{"compound": "Mn6CN2", "space_group": "P-31m", "system": "at 5 GPa", "method": "DFT (PBEsol)", "density of electronic states g(E) within roughly 0.2 eV on either side of the Fermi level [states/eV per atom]": 0.851, "spin polarisation of the electronic states near the Fermi level [%]": 12.43, "maximum local spin moment [μB]": 1.753, "spin-orbit-induced magnetic anisotropy energy (positive for an easy axis) [meV per atom]": 0.051, "magnetocrystalline anisotropy energy density (positive for an easy axis) [MJ/m³]": 0.885, "orbital magnetic moment μL of the most magnetic species [μB]": 0.010}